{"compound": "molybdenum oxytetrafluoride", "space_group": "P4/n, no. 85", "method": "r²SCAN", "net magnetization [μB/atom]": 0.00}
{"compound": "FeNiB2", "space_group": "I41md", "method": "r²SCAN", "net magnetization [μB/atom]": 0.00}